- a-Si–Y–Al–Ti–O–N (25 at.% Si, 4.6 at.% Y, 3.2 at.% Al, 2.5 at.% Ti, 61.6 at.% O and 3.2 at.% N): DFT (r2SCAN) (remark: a learned potential made the glass) formation energy -2.927 eV atom⁻¹
- amorphous Si83Ta17 oxynitride with 12% N: DFT (r2SCAN) (remark: a learned potential made the glass) formation energy -2.618 eV atom⁻¹
- a-Sr–Si–Ti–O–N (20.5 at.% Sr, 20.1 at.% Si, 2.1 at.% Ti, 41.8 at.% O and 15.5 at.% N): DFT (r2SCAN) (remark: a learned potential made the glass) formation energy -2.620 eV atom⁻¹
- amorphous Si59Sc24Al17 oxide: DFT (r2SCAN) (remark: a learned potential made the glass) formation energy -3.107 eV atom⁻¹
- a-Si–Y–Mg–O–N (25.6 at.% Si, 7.7 at.% Y, 7.3 at.% Mg, 38 at.% O and 21.4 at.% N): DFT (r2SCAN) (remark: a learned potential made the glass) formation energy -2.374 eV atom⁻¹
- a-Si–Mg–O (31.5 at.% Si, 2.7 at.% Mg and 65.8 at.% O): DFT (r2SCAN) (remark: a learned potential made the glass) formation energy -2.905 eV atom⁻¹
- a-GeAsTe (atomic ratio Ge:As:Te = 6:14:80): r²SCAN+D3 (remark: a learned potential made the glass) formation energy 0.102 eV atom⁻¹
- a-La–Si–O (18.6 at.% La, 17.9 at.% Si and 63.6 at.% O): DFT (r2SCAN) (remark: a learned potential made the glass) formation energy -3.369 eV atom⁻¹
- a-GaSbTeSe (atomic ratio Ga:Sb:Te:Se = 11:11:21.1:56.9): r²SCAN+D3 (remark: a learned potential made the glass) formation energy -0.165 eV atom⁻¹
- amorphous Si78Al8La8Ti6 oxide: DFT (r2SCAN) (remark: a learned potential made the glass) formation energy -3.011 eV atom⁻¹
- amorphous Si51Al49 oxynitride with 21% N: DFT (r2SCAN) (remark: a learned potential made the glass) formation energy -2.550 eV atom⁻¹
- a-GaGeSbS (atomic ratio Ga:Ge:Sb:S = 15:5:9:71): r²SCAN+D3 (remark: a learned potential made the glass) formation energy -0.309 eV atom⁻¹
- a-GeTe (atomic ratio Ge:Te = 28:72): r²SCAN+D3 (remark: a learned potential made the glass) formation energy 0.059 eV atom⁻¹
- a-Si–Sc–O (31.9 at.% Si, 1.7 at.% Sc and 66.4 at.% O): DFT (r2SCAN) (remark: a learned potential made the glass) formation energy -2.955 eV atom⁻¹
- a-AsSbTeS (atomic ratio As:Sb:Te:S = 16:13:11.4:59.6): r²SCAN+D3 (remark: a learned potential made the glass) formation energy -0.054 eV atom⁻¹
- a-Si–Y–O (26.7 at.% Si, 8 at.% Y and 65.3 at.% O): DFT (r2SCAN) (remark: a learned potential made the glass) formation energy -3.083 eV atom⁻¹
- a-GeSiSe (atomic ratio Ge:Si:Se = 36:9:55): r²SCAN+D3 (remark: a learned potential made the glass) formation energy -0.206 eV atom⁻¹
- amorphous As13Ge10Se53.1Te23.9: r²SCAN+D3 (remark: a learned potential made the glass) formation energy -0.031 eV atom⁻¹
- a-Si–Mg–O (32 at.% Si, 2 at.% Mg and 66 at.% O): DFT (r2SCAN) (remark: a learned potential made the glass) formation energy -2.905 eV atom⁻¹
- a-Si–Y–Sc–Al–O (15.2 at.% Si, 13.7 at.% Y, 5.5 at.% Sc, 2.6 at.% Al and 63 at.% O): DFT (r2SCAN) (remark: a learned potential made the glass) formation energy -3.381 eV atom⁻¹
- amorphous La51Al26Si14Ta9 oxide: DFT (r2SCAN) (remark: a learned potential made the glass) formation energy -3.411 eV atom⁻¹
- a-Si–Ta–Ti–O–N (16.1 at.% Si, 14.1 at.% Ta, 1.9 at.% Ti, 61.1 at.% O and 6.8 at.% N): DFT (r2SCAN) (remark: a learned potential made the glass) formation energy -2.721 eV atom⁻¹
- a-Si–Y–La–O–N (22 at.% Si, 12 at.% Y, 6 at.% La, 38.4 at.% O and 21.6 at.% N): DFT (r2SCAN) (remark: a learned potential made the glass) formation energy -2.605 eV atom⁻¹
- a-Si–Sc–O (25.2 at.% Si, 9.8 at.% Sc and 65 at.% O): DFT (r2SCAN) (remark: a learned potential made the glass) formation energy -3.090 eV atom⁻¹
- a-Mg–Al–Si–O (25.8 at.% Mg, 15.1 at.% Al, 3.6 at.% Si and 55.6 at.% O): DFT (r2SCAN) (remark: a learned potential made the glass) formation energy -2.938 eV atom⁻¹
- a-Si–Ta–O (29.5 at.% Si, 3.3 at.% Ta and 67.2 at.% O): DFT (r2SCAN) (remark: a learned potential made the glass) formation energy -2.919 eV atom⁻¹
- a-Sr–Si–Y–O–N (20.5 at.% Sr, 18.4 at.% Si, 3.8 at.% Y, 45.8 at.% O and 11.5 at.% N): DFT (r2SCAN) (remark: a learned potential made the glass) formation energy -2.809 eV atom⁻¹
- a-SiTe₄: r²SCAN+D3 (remark: a learned potential made the glass) formation energy 0.050 eV atom⁻¹
- amorphous Ge27Si14Sb11Se48: r²SCAN+D3 (remark: a learned potential made the glass) formation energy -0.156 eV atom⁻¹
- amorphous Si74Al21Ti5 oxynitride with 17% N: DFT (r2SCAN) (remark: a learned potential made the glass) formation energy -2.576 eV atom⁻¹
- a-GeSbTeSe (atomic ratio Ge:Sb:Te:Se = 5:15:54.4:25.6): r²SCAN+D3 (remark: a learned potential made the glass) formation energy -0.010 eV atom⁻¹
- amorphous Al43Si39Y18 oxide: DFT (r2SCAN) (remark: a learned potential made the glass) formation energy -3.164 eV atom⁻¹